Within PBEsol, BGaP3Sb (P3m1, trigonal) is found to have a density of states within about 0.2 eV of the Fermi level of 0.303 states/eV per atom.

Ni3S2Sn2 (R-3m, rhombohedral) (in the Rh3Sn2S2 lattice) was studied in PBEsol, where its density of states within about 0.2 eV of the Fermi level equals 0.514 states/eV per atom.